Computed values

crystal	method	remark	barrier height from the adsorbed reactant to the transition state [eV]
elementary step cyclo[C(CH2CH3)CHCH(O)CHCH]* → (EtCp)* + O* over Ru(10-11)	RPBE//rev-vdW-DF2	-	0.25
surface reaction Al(CH3)F_ads → Al(CH3)_ads + F_ads on single-crystal Mo(111)	optB88-vdW//rev-vdW-DF2	the same calculation in rev-vdW-DF2 missed its lab check	0.59